| Formula | Symmetry | System | Theory | Remark | Result |
|---|---|---|---|---|---|
| β-Si3N4(0001) with 6.0 OH/nm² and 6.0 NH/nm² | - | band of the bend of OH bonded to Si (mixed with the antisymmetric Si-N stretch of NH bonded to two Si; Si-O stretch of OH bonded to Si; 9 modes per cell), cell area 1.5 nm² | r²SCAN+rVV10 | - | share of the named motion in the band 63 % |
| V_O defect in the interface region of a-Al2O3 on a-SiO2 | - | z = 1.7 Å into amorphous SiO2, with z = 0 at interface 1 | HISS | one site in one model; shallow levels aren't counted | stable charge with the Fermi level at the VBM of amorphous Al2O3 2 e; stable charge with the Fermi level at the CBM of amorphous Al2O3 0.00 e |
| reaction Hf(CH3)(Cp)* → Hf(Cp)* + CH3* on Si-terminated HfSi(210) (axes b < c < a) | - | - | RPBE//rev-vdW-DF2 | this method puts whole depositions too far uphill | reaction energy (each species adsorbed separately) 1.07 eV |
| wurtzite GaN | P63mc | B_Ga-In_Ga complex, charge 0, atom: B with 4 N at 1.62 to 1.69 Å, part of the defect | PBEsol ΔSCF on r²SCAN geometries | such values missed their lab check, which had only other elements | core-level B 1s binding-energy shift (relative to B on Ga's site at charge 0) -0.05 eV |
| reaction of adsorbed WCl5 with adsorbed Si(CH3)3 to form adsorbed WCl4 and SiCl(CH3)3 on W(110) | - | - | harmonic transition-state theory on rev-vdW-DF2 | this method missed its lab check on barriers; only an estimate, as no saddle converged | log10 of the forward rate constant in s⁻¹ (200 °C, per site at unit coverages) -10.4; log10 of the forward rate constant in s⁻¹ (300 °C, per site at unit coverages) -5.8; log10 of the forward rate constant in s⁻¹ (400 °C, per site at unit coverages) -2.5; log10 of the backward rate constant in s⁻¹ (300 °C, per site at unit coverages) -1.4 |
| ZrSiO4 | I41/amd | Al on Si's site next to F on O's site, in its lowest form at each charge | HSEsol | not checked against measurements | relaxation volume (charge 0) 4.1 Å³; slope of the formation energy with tensile biaxial strain in the (001) plane (charge 0) -27 meV/%; slope of the formation energy with tensile strain under uniaxial stress along [100] (charge 0, minimum over orientations) -41 meV/%; slope of the formation energy with tensile strain under uniaxial stress along [100] (charge 0, maximum over orientations) 15 meV/% |
| amorphous phase of In-Ga-Zn-O with 2:1:3 cation stoichiometry | - | O atom (bonded to 1 Ga and 3 Zn; 2.92 Å from the defect) at interstitial H (charge +1; as a hydroxyl; nearest metals Ga at 2.5 Å, In at 2.5 Å, Ga at 2.8 Å, Zn at 2.9 Å and In at 2.9 Å) | HSE06 on r²SCAN geometries | such values missed their lab check; a learned potential made the glass | quadrupole coupling C_Q of ¹⁷O -2.95 MHz |
| amorphous In-Ga-Zn oxide (In:Ga:Zn = 2:1:2) | - | O atom (bonded to 2 In and 1 Ga; 3.70 Å from the defect) at an O vacancy holding one H (charge +1; as H on metal; the missing O was bonded to 1 Ga and 3 Zn; nearest metals Zn at 2.0 Å, Zn at 2.2 Å, Ga at 2.3 Å, Zn at 2.7 Å and Zn at 3.3 Å) | r²SCAN | not checked against measurements; a learned potential made the glass; without the cell's charged background, about 0.2 eV higher per unit of positive charge; with the core hole its sign may differ | initial-state O 1s binding-energy shift (relative to its element's mean in the defect-free film) 0.11 eV; initial-state O 1s binding-energy shift (relative to the same atom without the defect) 0.04 eV |
| substoichiometric polar Pca2_1 ZrO2 with uncompensated oxygen vacancies occupying 1.56% of the O sublattice | - | Zr32O63 supercell of a (111) film at -2% biaxial strain, uniform switching path where polar and spacer layers trade places in function | r²SCAN+rVV10 | - | mean travel of the anions relative to the cations 0.613 Å; effective charge of an anion over its travel -2.01 e |
| grain-boundary self-diffusion of Au along the Σ5 (210)[001] STGB in fcc Au | - | - | GGA-PBEsol | the same calculation in r2SCAN missed its lab check; may depend on the cell's width | migration barrier of the Au self-interstitial (along [001]) 0.28 eV; migration barrier of the Au self-interstitial (along [1-20]) 0.28 eV |
| m-HfO2 | - | Sc_Hf-Sn_Hf complex, charge 0, spin 1/2, about C1 symmetry, nucleus: O with 2 Hf at 2.02 to 2.10 Å and 1 Sc at 2.05 Å, 2.76 Å from the atom with the most spin | DD-PBE0 on HSE06 geometries | - | isotropic ¹⁷O hyperfine coupling a -5.60 MHz; axial ¹⁷O hyperfine coupling b (A∥ = a + 2b) -5.90 MHz; quadrupole coupling eQVzz/h of ¹⁷O 0.71 MHz; net spin on the atom (in its Voronoi cell) 0.033 electrons |
| BN | F-43m | B primary knock-on atom (PKA), E_recoil = 51.4 eV, single run, T = 0 K, N = 184 atoms, CN = 4 (N), PKA direction [1 1 0.17], 28° off the PKA→N bond vector, impact parameter b = 0.3 Å to B 2.5 Å ahead | r²SCAN molecular dynamics | - | potential energy over the perfect crystal's (at 2.23 fs) 9.70 eV; potential energy over the perfect crystal's (at 3 fs) 16.03 eV; potential energy over the perfect crystal's (at 4.7 fs) 15.71 eV; potential energy over the perfect crystal's (at 6.7 fs) 20.72 eV; potential energy over the perfect crystal's (at 10.33 fs) 24.36 eV; potential energy over the perfect crystal's (at 15.02 fs) 29.23 eV |
| unsupported (001) nanosheet comprising 6 cationic layers of antipolar Pbca-Hf0.5Zr0.5O2 | - | +3% equibiaxial strain, adsorbate-free, plane-by-plane Hf/Zr alternation, hkl relative to a 10.0 × 5.2 × 5.1 Å cell | PBEsol on r²SCAN+rVV10 geometries | not checked against measurements; it may have no barrier to the lower form; only metastable | surface energy (mean of both faces, relative to the equally strained crystal) 1.5 J/m²; energy relative to the bulk monoclinic (P21/c) phase without strain 575.9 meV per cation; magnitude of the difference between its faces' vacuum levels 0.14 eV |
| amorphous phase of In-Ga-Zn-O with 5:1:3 cation stoichiometry | - | In atom (neighbours O at 2.11, 2.16, 2.17, 2.18, 2.29 and 2.30 Å; nearest metal Zn at 3.25 Å; 5.13 Å from the defect) at an O vacancy with one H 2.3 Å away (charge 0; as H on metal; the missing O was bonded to 3 In and 1 Zn; the metals nearest to the vacant site are In at 1.9 Å, In at 2.0 Å, In at 2.7 Å, Zn at 2.7 Å and In at 3.4 Å) | LAK on r²SCAN geometries | not checked against measurements; a learned potential made the glass; the structure isn't a minimum in HSE06; the isotropic part lacks core polarization; this form is never the stable one in HSE06 | isotropic ¹¹⁵In hyperfine coupling 62.8 MHz; principal ¹¹⁵In hyperfine value (smallest in size) 60.0 MHz; principal ¹¹⁵In hyperfine value (middle in size) 60.3 MHz; principal ¹¹⁵In hyperfine value (largest in size) 68.2 MHz |
| polar orthorhombic (Pca21) Hf0.5Zr0.5O2 with Si on 3.12% of the cation sites and Ce on 3.12% of the cation sites | - | mechanically free, single SQS configuration Hf15Zr15SiCeO64, uniform polarization flip, spacer layers turn polar and polar layers turn into spacers | r²SCAN | not checked against measurements | energy of the reversed state relative to the start, with the dopants left in place 4.5 meV per formula unit; spontaneous polarization (half the charge switched along c) 46.8 μC/cm² |
| amorphous oxide of Ga and Zn in the atomic ratio 2:1 | - | O atom (bonded to 2 Ga and 1 Zn; 3.63 Å from the defect) at interstitial H (charge -1; as H on metal; nearest metals Ga at 1.6 Å, Ga at 2.7 Å, Zn at 3.0 Å, Zn at 3.0 Å and Ga at 3.1 Å) | r²SCAN | such values missed their lab check; a learned potential made the glass; usually not the lowest form at this charge | quadrupole coupling C_Q of ¹⁷O 4.38 MHz; field-gradient asymmetry η 0.18 |